DFT results

1. NbFeSi in Pnma: DFT (r2SCAN) TN 549 K, TMF 974 K, Weiss temperature 554 K, bandwidth of the spin-wave dispersion 407 meV, maximum magnon propagation speed 35 km/s, spin-wave velocity along the slowest direction 18 km/s
2. α-SrBr₂(001) with an orthorhombic Bi₂S₃(100) overlayer: r²SCAN+rVV10 with HSE06 band edges electron barrier from SrBr₂ into Bi₂S₃ -3.26 eV